Calculated properties

Calculations on Na3InP2 (sodium indium phosphide) (space group P21/c, No. 14) with DFT (r2SCAN) yield a net magnetic moment of 0.00 μB per atom.